Calculated properties

DFT (PBEsol) run on Ni-Ag-Sn compound Ni2AgSn4 (R-3m), (0001) face, d_slab = 8.8 Å finished: γ_surf = 0.9 J/m2
PBEsol+D3 run on barium gallium aluminum sulfide BaGaAlS4 (P4/nbm) finished: computed bandgap energy = 2.6 eV
r2SCAN+SOC run on Nb2CSb (R-3m), neutral Sb vacancy, 28-atom host supercell finished: near-Fermi-level density of states (DOS, window half-width ≈ 0.4 eV) = 0.635 states/eV per atom
r2SCAN meta-GGA run on CsCl-type LaAg (Pm-3m), (110) surface, 15.9 Å film finished: ⟨dNN⟩ = 3.172 Å, slab thickness between the outermost nuclei = 13.62 Å, minimum interatomic distance = 3.144 Å
r2SCAN+D3(BJ) run on Sc-Zr-Cu compound Sc4ZrCu5 (P4/mmm), neutral Zr vacancy, 40-atom supercell, referenced to the pure elements (remark: doubtful: it includes the strain energy of another functional's geometry) finished: formation energy = 2.5 eV
DFT (PBEsol) run on InAlAsSb (1 0 0) (Pmn21), d_slab = 6.5 Å finished: electron affinity = 4.4 eV
PBEsol+DMFT run on Mg-Pt-Pd compound MgPtPd4 (Cmmm) finished: computed bandgap energy = 0.0 eV
DFT-LDA run on Sn4Bi2P (R-3m), neutral Sn interstitial, 28-atom cell, from the pure elements (remark: doubtful: it includes the strain energy of another functional's geometry) finished: formation energy = 0.5 eV
DFT (PBEsol) run on Eu2Hf2O7 (Fd-3m), N substituting for O (next to 4 Eu), 1 in 28 finished: near-Fermi-level density of states (DOS, window half-width ≈ 0.4 eV) = 0.743 states/eV per atom, spin polarization ratio near the Fermi energy = 99.58 %, net μ_spin per cell = 47 μB, highest spin moment of any atom = 6.077 μB
HSE06 hybrid DFT run on CsAgSe4 (P212121), (100) surface, 8.6 Å film finished: electron affinity = 3.8 eV
DFT (PBEsol) run on Ca4PdAg (P4/mmm) finished: near-Fermi-level density of states (DOS, window half-width ≈ 0.4 eV) = 0.559 states/eV per atom
r2SCAN meta-GGA run on sodium silver hafnium sulfide NaAg3HfS4 (P-43m), neutral Hf vacancy, 36-atom host supercell finished: mean outward relaxation of the nearest neighbours around the defect = 0.054 Å, maximum atomic displacement in the host lattice = 0.250 Å
SCAN+rVV10 run on Ga2Al2NP3 (11-20) (P3m1), d_slab = 3.7 Å finished: ionization potential = 6.1 eV
HSE06 hybrid DFT run on Li2O (lithium oxide), (311)-oriented film, approximately 14 Å thick, with Cu on the outermost Li sites finished: computed bandgap energy = 3.0 eV
HSE06 hybrid DFT run on chromium titanium zirconium nitride CrTi2ZrN4 (P4/mmm) finished: highest spin moment of any atom = 2.651 μB
r2SCAN+D3(BJ) run on Bi2WO6 (bismuth tungstate) (P42/mnm), neutral interstitial H atom, 36-atom supercell, referenced to the pure elements finished: formation energy = 2.0 eV